First-principles data

cubic YZn (100)/cubic BaTe (100) interface / r²SCAN+rVV10 / shortest distance across 3.45 Å / interface dipole 0.640 eV
orthorhombic InOF (011) covered by fcc Pt (111) / r²SCAN+rVV10 with HSE06 band edges (remark: this method failed a lab check: a barrier's change between two metals on one substrate) / electron barrier 0.700 eV / hole barrier 2.44 eV
orthorhombic MoP2 (010)/orthorhombic AgCu2PS4 (110) interface / r²SCAN+rVV10 / shortest distance across 2.27 Å / interface dipole 0.0740 eV
double perovskite Ca3WO6 (10-1)/cubic ZnGa2O4 (110) interface / r²SCAN+rVV10 / work of separation 2.38 J/m² / shortest distance across 1.86 Å / interface dipole -1.60 eV
orthorhombic SiSe2 (100)/tetragonal La2Pd2O5 (110) interface / r²SCAN+rVV10 with HSE06 band edges / valence offset (film less substrate) -1.75 eV / conduction offset (film less substrate) -1.96 eV
W–CdSe (000-1) interface / DFT (r2SCAN) / interface energy 1.75 J/m²
Pm-3m ScPt(111) on P63/mmc MoS2(0001) / r²SCAN+rVV10 / shortest distance across 2.53 Å / interface dipole -1.94 eV
Sb (0001)/tetragonal zirconia-type HfO2 (001) stack / r²SCAN+rVV10 with HSE06 band edges / electron barrier 1.72 eV
α-GaGeTe (0001)/orthorhombic Ta3N5 (001) interface / r²SCAN+rVV10 / work of separation 0.448 J/m² / shortest distance across 3.12 Å / interface dipole -0.507 eV
InTcHf2 in P4/mmm, tetragonal / DFT (r2SCAN) / density 12.21 g/cm³ / energy above competing phases -12 meV/atom / cohesive energy 5.80 eV/atom / states at Fermi level 0.22 per eV per atom
cubic ZnS (110)/cubic RuSi (110) interface / r²SCAN+rVV10 with HSE06 band edges / valence offset (film less substrate) -1.98 eV / conduction offset (film less substrate) 0.730 eV
brownmillerite Ba2In2O5 (100)/orthorhombic BaTiO3 (010) interface / r²SCAN+rVV10 / work of separation 1.86 J/m² / shortest distance across 1.93 Å / interface dipole 0.530 eV
orthorhombic FeSe2 (101)/cubic AlP (110) interface / r²SCAN+rVV10 / work of separation 0.871 J/m² / shortest distance across 2.39 Å / interface dipole -0.237 eV
Cd3Te2S in P3m1, trigonal / DFT (r2SCAN) / magnetic moment 0.0 μB per atom
P4/mmm NbIr(100) on Pa-3 MgSe2(110) / r²SCAN+rVV10 / shortest distance across 2.56 Å / interface dipole -0.682 eV
hexagonal V2AlC (0001)/tetragonal Ba2SnO4 (001) interface / r²SCAN+rVV10 / shortest distance across 1.97 Å / interface dipole 3.99 eV
ordered BePbAs0.5P1.5 in C2, monoclinic / HSE06 with spin-orbit coupling where it matters, over all directions / electron effective mass 0.29 electron masses
cubic GaP (111)A/cubic CaF2 (111) interface, lattice match 3 / r²SCAN+rVV10 with HSE06 band edges / valence offset (film less substrate) 5.72 eV / conduction offset (film less substrate) -1.56 eV
monolayer Ca(OH)2 stacked on monolayer BiBrTe / r²SCAN+rVV10 with HSE06 band edges (remark: this method failed a lab check: barrier for holes) / hole barrier from the lower sheet into the upper 0.268 eV
Fm-3m Na2S(111) on F-43m CdTe(111)B, fit 2 / r²SCAN+rVV10 / work of separation 0.685 J/m² / shortest distance across 2.64 Å / interface dipole -1.97 eV
orthorhombic CaZrO3 (010)/monoclinic ZrSe3 (001) interface / r²SCAN+rVV10 with HSE06 band edges / valence offset (film less substrate) -1.01 eV / conduction offset (film less substrate) 3.67 eV
P63/mmc Ta2GaC(0001) on Fm-3m Xe(100), fit 3 / r²SCAN+rVV10 with HSE06 band edges (remark: this method failed a lab check: a barrier's change between two metals on one substrate) / electron barrier 3.63 eV / hole barrier 3.33 eV
Mo0.25W0.75Te2 on MoSTe / r²SCAN+rVV10 / binding energy 17.5 meV/Å² / spacing 3.94 Å / interface dipole 0.0342 eV
Mn2MgO4 in I4_1/amd, tetragonal / r²SCAN+rVV10 / formation energy -2.4 eV per atom
cubic FeCo (110)/cubic SrTiO3 (110) interface / r²SCAN+rVV10 / shortest distance across 2.07 Å / interface dipole 1.15 eV
pyrite-type RuSe2 (100)/tetragonal KN3 (001) interface / r²SCAN+rVV10 with HSE06 band edges / valence offset (film less substrate) 1.32 eV / conduction offset (film less substrate) -2.97 eV
orthorhombic Cu2CdGeS4 (010)/rhombohedral Sb2Te3 (0001) interface / r²SCAN+rVV10 / work of separation 0.275 J/m² / shortest distance across 3.49 Å / interface dipole 0.0485 eV
tetragonal Ni3P (110)/monoclinic Zn2V2O7 (021) interface / r²SCAN+rVV10 / shortest distance across 1.86 Å / interface dipole -0.751 eV
P63/mmc Li3P(0001) on F-43m ZnS(110) / r²SCAN+rVV10 / work of separation 0.663 J/m² / shortest distance across 2.24 Å / interface dipole -1.89 eV
WSe2 on SnS / r²SCAN+rVV10 with HSE06 band edges / electron barrier from the lower sheet into the upper -0.529 eV
Pm-3m CsAu(100) on F-43m InP(100), fit 2 / r²SCAN+rVV10 / shortest distance across 2.47 Å / interface dipole -1.45 eV
CsCl-type TbZn (100)/tetragonal Mn3Ga (001) interface / r²SCAN+rVV10 / work of separation 2.90 J/m² / shortest distance across 2.47 Å / contact potential -0.0573 eV